Simulation summary

formula & symmetry & case & functional & remark & result \\
\hline
Al1 Os1 & Pm-3m & tin diffusing by the vacancy mechanism, Os-substitutional, in a pair with V_Os, rich limits at Δμi = 0 or zero vacancy formation energy, whichever is reached first, without other compounds & RPBE on r2SCAN geometries & the same calculation in r2SCAN missed its lab check; an upper bound; diffusion in real samples may be far faster & Q with thermal equilibrium vacancies (Os-rich limit) 3.94 eV; Q with thermal equilibrium vacancies (Al-rich limit) 3.21 eV \\
Mo3 Si1 & Pm-3n & zinc diffusing by the vacancy mechanism, Mo-substitutional, in a pair with V_Mo, rich limits at Δμi = 0 or zero vacancy formation energy, whichever is reached first, without other compounds & RPBE on r2SCAN geometries & the same calculation in r2SCAN missed its lab check; an upper bound; diffusion in real samples may be far faster & Q with thermal equilibrium vacancies (Mo-rich limit) 3.73 eV; Q with thermal equilibrium vacancies (Si-rich limit) 3.32 eV \\
V2N & P-31m & Os migration by the vacancy mechanism, on V's site, paired with a vacancy of V, rich limits set by the pure elements or spontaneous vacancies, ignoring other compounds & PBEsol on r2SCAN geometries & the same calculation in r2SCAN missed its lab check; diffusion in real samples may be far faster & Q with thermal equilibrium vacancies (V-rich limit) 5.58 eV; Q with thermal equilibrium vacancies (N-rich limit) 3.90 eV \\
Al3 Nb1 & I4/mmm & tin diffusing by the vacancy mechanism, Al-substitutional, in a pair with V_Al, rich limits at Δμi = 0 or zero vacancy formation energy, whichever is reached first, without other compounds & RPBE on r2SCAN geometries & the same calculation in r2SCAN missed its lab check; diffusion in real samples may be far faster & Q with thermal equilibrium vacancies (Nb-rich limit) 2.06 eV; Q with thermal equilibrium vacancies (Al-rich limit) 2.61 eV \\
AuAl2 & Fm-3m & Cu migration by the vacancy mechanism, on Al's site, paired with a vacancy of Al, rich limits set by the pure elements or spontaneous vacancies, ignoring other compounds & optB86b-vdW on r2SCAN geometries & the same calculation in r2SCAN missed its lab check; an upper bound; diffusion in real samples may be far faster & Q with thermal equilibrium vacancies (Au-rich limit) 1.96 eV; Q with thermal equilibrium vacancies (Al-rich limit) 2.62 eV \\
Al3 Ti1 & I4/mmm & molybdenum diffusing by the vacancy mechanism, starting pair Mo_Al–V_Al, lowest pair with Mo at Ti's site, elemental or spontaneous-vacancy rich limits, no competing compounds & optB86b-vdW on r2SCAN geometries & the same calculation in r2SCAN missed its lab check; a lower, disordered structure isn't counted; an upper bound; diffusion in real samples may be far faster & Q with thermal equilibrium vacancies (Ti-rich limit) 2.72 eV; Q with thermal equilibrium vacancies (Al-rich limit) 3.26 eV \\
Al1 Ni1 & Pm-3m & antimony diffusing by the vacancy mechanism, Al-substitutional, in a pair with V_Al, rich limits at Δμi = 0 or zero vacancy formation energy, whichever is reached first, without other compounds & PBEsol on r2SCAN geometries & the same calculation in r2SCAN missed its lab check; an upper bound; diffusion in real samples may be far faster & Q with thermal equilibrium vacancies (Ni-rich limit) 2.49 eV; Q with thermal equilibrium vacancies (Al-rich limit) 3.61 eV \\
Nb & Im-3m & rhodium diffusing by the vacancy mechanism, substitutional on the Nb site, paired with V_Nb & RPBE on r2SCAN geometries & the same calculation in r2SCAN missed its lab check on differences between solutes & activation energy of diffusion with equilibrium vacancies 3.84 eV; Q at fixed vacancy concentration 1.23 eV \\